We ran MACE-MPA-0 (machine-learned potential) on Ge5Si9 (#160) and found that its lowest zone-centre optic mode frequency (negative when imaginary) is 44.96 cm-1.
We ran PBE+U on Rb2CrMo3O12 (#166) and found that its maximum local spin moment is 2.010 Bohr magnetons.